First-principles data

formula; space group; method; remark; result
Cs2PdBr6; I4/mmm; r²SCAN+rVV10; -; "density 4.86 g/cm³; energy above competing phases 64 meV/atom; cohesive energy 2.78 eV/atom"
Co4Mn11O24; Pmn21; r²SCAN+U; the magnetic order is undecided; "largest atomic moment 4.00 μB; magnetisation 0.72 T; lead of parallel spins over the best other order -37 meV per magnetic atom"
Y4Ir7Ge6; Im-3m; r²SCAN; -; magnetic moment 0.00 μB per atom
Te2Cl; Pnma; a learned potential, on a structure that the potential relaxed and DFT didn't; -; "volume by a learned potential, on a structure that it relaxed and DFT didn't 30.09 Å³ per atom; formation energy by a learned potential, on a structure that it relaxed and DFT didn't -0.273 eV per atom; energy above rivals by a learned potential, on a structure that it relaxed and DFT didn't 18 meV per atom"